Computed values

hybrid DFT (HSE06) predicts that AlInTiSc (No. 139) has a bulk elastic modulus of 85 GPa.

DFT (PBEsol) predicts that NbTa2AsP2 (No. 38) has a bulk elastic modulus of 201 GPa.